TiRuC (titanium ruthenium carbide) (#31) was studied in PBEsol+DMFT, where its largest lasting magnetic moment of any d shell in the paramagnetic regime equals 0.074 μB, its instantaneous d-shell moment (maximum over sites) equals 1.558 μB and its mass enhancement m*/m equals 1.129.
TiSnTe4 (P2221) was studied in PBEsol, where its mean atomic volume equals 29.6 Å³/atom.
Within r2SCAN, CsLuS$_{2}$O$_{8}$ (#164) is found to have an average high-frequency dielectric constant of 2.342, a direction-averaged n(0) of 1.530 and an optical anisotropy Δn (n$_{e}$ − n$_{o}$) of -0.018.
CaCu$_{2}$SiSe$_{2}$Te$_{2}$ (#5) was studied in PET-MAD-S 1.6 (machine-learned potential), where its min. optical phonon freq. at Γ (imag. as negative) equals 41.02 1/cm.